We ran transition-state theory on ωB97M-V//r²SCAN+rVV10 on the reaction O-[C3H9Si]* + AlEt3 → O-AlEt2* + [C3H9Si]Et (AlEt3 = triethylaluminium) at a full inhibitor layer of (dimethylamino)trimethylsilane (bound by SiMe3(NMe2) + H* → SiC3H9* + C2H7N; 2.8 per nm²) on a-SiO$_2$ slab with 4.1 surface OH per nm² (at a gas pressure of 10 Pa, in a 1.45 nm² simulation cell) (remark: not checked against measurements; one patch of a glass that a learned potential made; the slab has a lower form; with estimated vibrations) and found that its log10 of the rate constant of the reaction from the adsorbed state in s⁻¹ (250 °C) is -7.7. We ran transition-state theory on HSE06-D3(BJ)//r²SCAN+rVV10 on the reaction O-H* + Hf(NMe2)4 → O-Hf(NMe2)3* + HNMe2 (Hf(NMe2)4 = tetrakis(dimethylamido)hafnium) at a full inhibitor layer of butylphosphonic acid (bound by BuPO3H2 + OH* → PC4H10O3* + H2O; 3.3 per nm²) on a-HfO$_2$ slab with 6.7 surface OH per nm² (at a gas pressure of 10 Pa, in a 1.19 nm² simulation cell) (remark: not checked against measurements; from a constrained structure, not a true saddle; one patch of a glass that a learned potential made; with estimated vibrations) and found that its log10 of the rate constant of the reaction from the adsorbed state in s⁻¹ (250 °C) is -13.8. We ran transition-state theory on ωB97M-V//r²SCAN+rVV10 on the reaction SiMe3(NMe2) → SiMe3* + NMe2* (SiMe3(NMe2) = (dimethylamino)trimethylsilane) on amorphous Al$_2$O$_3$ surface with 7.2 F atoms per nm² (at a gas pressure of 10 Pa, in a 1.11 nm² simulation cell) (remark: r2SCAN+rVV10 missed its lab check on sticking probabilities; one patch of a glass that a learned potential made; the slab has a lower form; with estimated vibrations) and found that its log10 of the rate constant of the reaction from the adsorbed state in s⁻¹ (250 °C) is -7.0. We ran transition-state theory on rev-vdW-DF2//r²SCAN+rVV10 on the reaction [C4H8O]* + Mo(PhEt)2 → [C4H8O]Mo(PhEt)* + PhEt (Mo(PhEt)2 = bis(ethylbenzene)molybdenum) at a full inhibitor layer of butanal (bound by butanal → C4H8O*; 0.9 per nm²) on amorphous Si$_3$N$_4$, surface groups: 4.3 NH$_2$/nm² + 4.3 NH/nm² (at a gas pressure of 10 Pa, in a 1.16 nm² simulation cell) (remark: not checked against measurements; crowded by its periodic images; from a constrained structure, not a true saddle; its edge-sharing tetrahedra may be unusually reactive; one patch of a glass that a learned potential made; the slab has a lower form; with estimated vibrations) and found that its log10 of the rate constant of the reaction from the adsorbed state in s⁻¹ (250 °C) is -9.1. When the reaction HexSH → C6H13S* + H* (by S-H scission; HexSH = hexanethiol) on bare (0001) face of ruthenium (at a gas pressure of 10 Pa, in a 1.01 nm² simulation cell) is calculated with transition-state theory on rev-vdW-DF2//r²SCAN+rVV10 (remark: this method missed its lab check on sticking probabilities; a lower path may exist; with estimated vibrations), the log10 of the rate constant of the reaction from the adsorbed state in s⁻¹ (250 °C) is 10.8.